According to RPBE, Sc3TiN4 [Pm-3m] (remark: doubtful) has a DOS within ~0.2 eV of EF of 0.172 states/eV per atom.